formula, space group, case, method, remark, result
a-TiO2 with a surface OH coverage of 4.1 per nm², -, "H2 adsorbed on a full inhibitor layer of ethanol (bound by EtOH + OH* → C2H5O* + H2O; 4.1 per nm²), A = 1.46 nm², P = 10 Pa", transition-state theory on ωB97M-V//r²SCAN+rVV10, r2SCAN+rVV10 missed its lab check on layers' densities and losses; one patch of a glass that a learned potential made, "log10 of the equilibrium fractional coverage by the intact molecule at 250 °C, ignoring reactions -7.3"
"AlMeCl2 adsorbed on Si0.5Ge0.5(100)-(2×1), with one H on each dimer atom", -, "intact molecule, surface coverage 0.82 nm^-2", ωB97M-V//r²SCAN+rVV10, "not checked against measurements; one random arrangement of the alloy; counts from the monomer, though the vapour can be largely dimers", "E_slab+ads − E_slab − E_ads,free -0.80 eV"
"aminated m-HfO2(001) (3.8 μ-NH2/nm², 3.8 μ-OH/nm²) + 5.7 adsorbed HCl/nm²", -, lateral cell area of 1.05 nm², r²SCAN+rVV10, "a rebuilt layer, which a real surface needn't reach; from a provisional projection; the starting surface has a lower form", "mean ICOHP per Cl-Hf bond, added Cl with 2 Hf neighbors -2.95 eV; mean ICOBI per Cl–Hf bond, added Cl with 2 Hf neighbours 0.43"
clean Ru(0001) surface, -, "methoxo(methyl)bis(methylcyclopentadienyl)hafnium adsorbed on a full inhibitor layer of 3-hexyne (bound by hexyne → C6H9* + ½ H2; 3.2 per nm²), lateral cell area: 1.57 nm²", transition-state theory on optB88-vdW//r²SCAN+rVV10, not checked against measurements; with estimated vibrations, Arrhenius E_des for intact molecular desorption at 250 °C 0.82 eV; log10 k_des (k_des in s⁻¹) for desorption of the intact molecule at 150 °C 8.9; log10 k_des (k_des in s⁻¹) for desorption of the intact molecule at 250 °C 10.8; log10 k_des (k_des in s⁻¹) for desorption of the intact molecule at 350 °C 12.1
"clean, 2×1-reconstructed (001) face of silicon", -, "band of the C-H stretch of CH bonded to three Si (one mode per cell) at the reacting site after the step PH3(g) → PH2* + H* (at the two atoms of one dimer (bare Si and bare C)), lateral cell size 2.4 nm²", rev-vdW-DF2, not checked against measurements; the product may have lower forms, infrared intensity per cell for polarization perpendicular to the surface 0.1 km/mol
Cl/W(110) with 3.5 Cl atoms nm⁻² adsorbed on the originally clean surface, -, "removal of one surface atom as W(g), lateral cell area of 0.85 nm²", r²SCAN+rVV10, not checked against measurements; an upper bound, "removal energy of the most easily removed site found, with surface species providing any ligands 9.43 eV"
gas-phase dissociative electron attachment e⁻ + Ga(iPr) → Ga⁻ + iPr, -, -, PBE0-D3(BJ)//ωB97X-D3(BJ), not checked against measurements; an atom's spin-orbit lowering may be too small, thermochemical threshold at 0 K 1.80 eV
neutral Cr atom interacting with a neutral Hg atom in vacuum, -, "lowest state found, E(AB) − E(A) − E(B)", scalar-relativistic r²SCAN, not checked against measurements, interaction potential at an internuclear distance of 2.2 Å 0.865 eV; interaction potential at an internuclear distance of 2.4 Å 0.054 eV; interaction potential at an internuclear distance of 2.6 Å -0.250 eV
clean Cu(111) surface, -, "reaction BuCHCH2 → C6H11* + H* (by C-H scission; BuCHCH2 = 1-hexene), lateral cell area: 0.88 nm²", rev-vdW-DF2//r²SCAN+rVV10, r2SCAN+rVV10 missed its lab check on barriers, activation barrier relative to the adsorbed state 0.97 eV; ΔETS (vs. separated reactants) 0.32 eV
a-GaZnO (Ga:Zn = 1:5), -, "O atom (bonded to 4 Zn; 3.44 Å from the defect) at interstitial H (charge +1; as a hydroxyl; nearest metals Zn at 2.6 Å, Zn at 2.7 Å, Zn at 2.8 Å, Zn at 3.0 Å and Zn at 3.0 Å)", HSE06 on r²SCAN geometries, such values missed their lab check; a learned potential made the glass; includes a lasting rearrangement of the glass, ¹⁷O QCC (C_Q) -1.81 MHz
amorphous Si3N4 with surface densities of 4.3 NH2 and 4.3 NH per nm², -, "MoCl5 adsorbed, A = 1.16 nm², P = 10 Pa", transition-state theory on HSE06-D3(BJ)//r²SCAN+rVV10, not checked against measurements; includes a surface proton's move; one patch of a glass that a learned potential made; the slab has a lower form, "log10 of the equilibrium fractional coverage by the intact molecule at 250 °C, ignoring reactions 0.0"
neutral He atom interacting with a neutral Pd atom in vacuum, -, "lowest state found, E(AB) − E(A) − E(B)", scalar-relativistic PBE0, not checked against measurements, interaction potential at an internuclear distance of 1.3 Å 2.850 eV; interaction potential at an internuclear distance of 1.4 Å 1.612 eV; interaction potential at an internuclear distance of 1.5 Å 0.897 eV; interaction potential at an internuclear distance of 1.6 Å 0.493 eV; interaction potential at an internuclear distance of 1.8 Å 0.148 eV; interaction potential at an internuclear distance of 2 Å 0.048 eV
self-trapped holes (a peroxide at charge +2) in amorphous In-Ga-Zn oxide (In:Ga:Zn = 1:1:2), -, "on atoms within a few Å of an O site at the top of the valence band, originally bonded to Zn at 1.88 Å, Zn at 1.90 Å, Zn at 1.91 Å, Fermi level at the conduction band minimum, against the perfect film", HISS, "a learned potential made the glass; not checked against measurements, and a related check on crystals missed; a single hole may be bound too weakly; one site in one model", ΔEf (charge +1) 2.43 eV
carbon adatom layer on the silicon-terminated (112) surface of the tetragonal polymorph of MoSi2, -, simulation cell of 1.24 nm² in the surface plane, rev-vdW-DF2, the surface itself rearranges; at best metastable in rev-vdW-DF2, "work function at a coverage of 8.1 per nm² 4.79 eV; adsorbate Bader charge, averaged over the adlayer, at 8.1 adsorbates/nm² -2.12 e"
AlN, "P63mc, #186", "H interstitial at a perfect basal screw dislocation, Burgers vector 1/3⟨11-20⟩, line along ⟨11-20⟩, core structure: shuffle set, in the middle of a six-membered ring, one defect per 12.4 Å of line", r2SCAN, not checked against measurements, core-site defect level (+1/-1) above bulk Ev 3.07 eV; bulk defect level (+1/-1) above Ev 2.63 eV
"Ru adatom on a free-standing 1T-HfS2 monolayer with a nearest-neighbour S divacancy across the layer, one vacancy in the top and one in the bottom face", -, TS for passing through the sheet, r²SCAN+rVV10, -, absolute out-of-plane displacement from the sheet mid-plane 0.09 Å; Bader charge of Ru -0.67 e; shortest ruthenium–hafnium distance 2.36 Å; shortest ruthenium–sulfur distance 2.42 Å; ΔE_def(sheet) 1.57 eV
monoclinic ZrO2, P21/c, "Al on Zr's site, in its lowest form at each charge", HSE06, not checked against measurements, "lowest principal value of the force dipole tensor at defect charge q = -1, Fermi level at the top of the valence band (positive when it dilates the crystal) -14.4 eV; median eigenvalue of Pij for q = -1 and EF = Ev (positive = lattice expansion) -6.3 eV; highest principal component of the elastic dipole tensor, P_max (charge state -1, Fermi level at the valence band maximum, positive for expansion of the host) -1.9 eV"
Σ5 (001) twist grain boundary in diamond-cubic C, -, -, HSE06, not checked against measurements, "work of separation, W_sep 8.22 J m-2"
a-Ta2O5 with a surface OH coverage of 4.7 per nm², -, "reaction O-H* + Ru(acac)2(CO)2 → O-Ru(acac)(CO)2* + Hacac (Ru(acac)2(CO)2 = bis(acetylacetonato)dicarbonylruthenium), A = 1.27 nm², P = 10 Pa", transition-state theory on optB88-vdW//r²SCAN+rVV10, r2SCAN+rVV10 missed its lab check on sticking probabilities; crowded by its periodic images; one patch of a glass that a learned potential made; the saddle may be that of another motion; the slab has a lower form, "Ea(from adsorbed state, 250 °C) in the Arrhenius rate law 1.40 eV; log10 of the rate constant from the adsorbed state in s⁻¹ at 250 °C 0.0; log10 kr (reverse reaction, kr in s⁻¹) at 250 °C 11.0; lg of the reactive collision probability at the surface at 250 °C -3.8"
the gas-phase dissociative electron attachment e⁻ + PHEt → PEt⁻ + H, -, -, r²SCAN-D4//ωB97X-D3(BJ), not checked against measurements, thermochemical threshold at 0 K 2.46 eV
a free-standing (101) film of 5 cation layers cut from tetragonal (P42/nmc) Hf0.5Zr0.5O2, -, "indexed on a 3.6 × 3.6 × 5.2 Å cell, Hf and Zr in alternate planes, with 3 H2O taken up on each face per 45 Å² cell", r²SCAN+rVV10, not checked against measurements; it may have no barrier to the lower form; sensitive to the arrangement of H; only metastable, CN_eff (cation layer 1 from the higher-E_vac side) 5.9; CN_eff (cation layer 2 from the higher-E_vac side) 6.2; CN_eff (cation layer 3 from the higher-E_vac side) 6.4; CN_eff (cation layer 4 from the higher-E_vac side) 6.3; CN_eff (cation layer 5 from the higher-E_vac side) 5.9
amorphous InGaZnO4 with a low mass density of 5.24 g cm⁻³, -, "O atom (neighbours Ga at 1.87 Å (which has 4 O), Ga at 1.91 Å (5 O), In at 2.14 Å (4 O); 3.65 Å from the defect) at an O vacancy (charge 0; the missing O was bonded to 2 In and 2 Zn; nearest metals In at 2.1 Å, In at 2.1 Å, Zn at 2.5 Å, Zn at 2.6 Å and Ga at 3.7 Å)", HSE06 ΔSCF on r²SCAN geometries, not checked against measurements; a learned potential made the glass; includes a lasting rearrangement of the glass, O 1s binding energy relative to the average for oxygen in the defect-free film -0.53 eV
Cl_Ni substitutional defect at the Σ5 (310)[001] symmetric tilt GB in NiSi2 (fluorite), -, "substitutional at the most compressed Ni site, one solute per 0.92 nm²", r2SCAN, not checked against measurements; the solute relaxes over 1 Å off that site, energy of the segregated solute minus that of the solute on a substitutional site in bulk NiSi2 -1.08 eV
single B dopant replacing a host atom 2.3 Å under the Pt(111) surface, -, B moves off-site on relaxation, BEEF-vdW on rescaled rev-vdW-DF2 geometries, the same calculation in rev-vdW-DF2 missed its lab check on pure metals, substitution energy E_sub with BH3 gas minus 3/2 H2 as the B reservoir and solid Pt as the Pt reservoir -1.42 eV; energy of segregation from the corresponding site 4.6 Å deep to this site (negative if favorable) -0.53 eV
oxygen vacancy (V_O) close to the interface between amorphous Al2O3 and amorphous InGaZn4O7, -, "1.3 Å into the amorphous Al2O3 from interface 2, total charge +2, reaction: H in the O vacancy + H on a nearby anion → the vacancy + H2", r2SCAN, one path at one site in one model; may include a change elsewhere in the stack; not checked against measurements, ETS − EFS 1.08 eV
4H-SiC, -, "Sn_C defect, 4H phase, 1×10²⁰ cm⁻³ neutral defects on C h sites", r²SCAN + T-matrix and Boltzmann transport, this method missed its lab check, average phonon-defect scattering rate at 2 THz 2.0 ns⁻¹; average phonon-defect scattering rate at 3 THz 28 ns⁻¹; average phonon-defect scattering rate at 4 THz 730 ns⁻¹; average phonon-defect scattering rate at 6 THz 70 ns⁻¹; average phonon-defect scattering rate at 8 THz 120 ns⁻¹; average phonon-defect scattering rate at 12 THz 120 ns⁻¹
"HfO2 with the monoclinic P21/c structure, Gd acceptors on 6.25% of the cation sublattice, O-site vacancies (1.56%) providing charge compensation", -, "in-plane lattice fixed to the polar phase's (001) plane at +2% biaxial strain, most stable orientation of this phase, one Hf30Gd2O63 special quasirandom structure", r²SCAN+rVV10, -, effective coordination number of Gd 6.8; mean bond length at Gd sites 2.290 Å; effective coordination number of Hf 6.6; mean bond length at Hf sites 2.122 Å; effective coordination number of O 3.4; mean bond length at O sites 2.129 Å
Nb, "Im-3m, #229", "isolated 1.41 nm thick (110) slab, thickness 6 ML, temperature 300 K, current direction [1-1-1]", PBEsol + non-self-consistent spin-orbit coupling on rescaled r²SCAN geometries, not checked against measurements, G_ball/W (ΔEF = -0.2 eV) 28.2 G₀/nm; G_ball/W (ΔEF = -0.1 eV) 26.4 G₀/nm; G_ball/W (ΔEF = +0.1 eV) 23.8 G₀/nm; G_ball/W (ΔEF = +0.2 eV) 22.9 G₀/nm
antipolar orthorhombic Pbca ZrO2 with a gadolinium cation fraction of 6.25% and a compensating oxygen-vacancy concentration of 1.56% of O sites, -, "in-plane lattice fixed to the polar phase's (111) plane at 0% biaxial strain, most stable orientation of this phase, one Zr30Gd2O63 special quasirandom structure", r²SCAN+rVV10, -, effective coordination number of Gd 6.4; mean bond length at Gd sites 2.295 Å; effective coordination number of Zr 6.7; mean bond length at Zr sites 2.148 Å; effective coordination number of O 3.4; mean bond length at O sites 2.152 Å
Be-substituted polar orthorhombic HfO2 with Be on 3.12% of cation sites and 1.56% of the O sites vacant to compensate it, -, "stress-free, one Hf31BeO63 SQS, homogeneous ferroelectric reversal, oxygen shifting across the cation planes via the Pbcm phase", r²SCAN+rVV10, not checked against measurements, "energy barrier to polarisation reversal, ΔEb 168.8 meV per formula unit; energy difference between the reversed and initial states at fixed dopant positions 14.1 meV per formula unit; spontaneous polarization Ps (half the switched charge along c) 70.3 μC cm⁻²"
a-InZnO (In:Zn = 1:5), -, "O atom (neighbours In at 2.10 Å (which has 5 O), Zn at 2.12 Å (4 O), In at 2.15 Å (6 O), In at 2.18 Å (5 O); 2.73 Å from the defect) at interstitial H (charge -1; as H on metal; nearest metals Zn at 1.7 Å, Zn at 1.9 Å, In at 2.5 Å, Zn at 2.6 Å and Zn at 2.7 Å)", HSE06 on r²SCAN geometries, such values missed their lab check; a learned potential made the glass; usually not the lowest form at this charge, ¹⁷O QCC (C_Q) 2.05 MHz; η (EFG) 0.08
"Si(OSiH3)(NH2)2-NHSiH3 + OH⁻ reaction in water (Si–N cleavage, silicon oxynitride cluster model)", -, "with 3 extra explicit water molecules and 1 M etchant, via an associative route", PBE0-D3(BJ)/SMD//B3LYP-D4, this method missed its lab check; ωB97M-V's Si-N barriers are far below those from measured etch rates, Gibbs energy of activation at 25 °C taken as the largest increase from the reactants or any preceding minimum 57.8 kJ/mol; common logarithm of the transition-state theory (TST) rate per bond per second in 1 molar etchant at 25 °C 2.7